Calculated properties

The recoil ejection of GeO from the surface of initially bare Ge(100), with buckled dimers (p(2×2)), then modified (added O: 6.3 per nm²) (kick along the outward normal to the group GeO as a whole with ligands that it shared with its neighbours, which has 1 Ge-O and 1 O-Ge bonds to the surface and whose Ge is outermost, 1.28 nm² cell at 0 K, one trajectory after a recoil of 7.037 eV) was studied in r2SCAN molecular dynamics, where its maximum restoring force on GeO equals 5.22 eV/Å, its Δz of GeO at F_max equals 0.630 Å, its polar emission angle of GeO on clearing the surface equals 37 degrees, its in-plane centre-of-mass kinetic energy of the GeO group as it comes free equals 0.28 eV, its ro-vibrational KE of GeO upon detachment from the surface equals 0.12 eV and its total kinetic energy of the slab atoms at the moment the GeO comes clear equals 0.75 eV.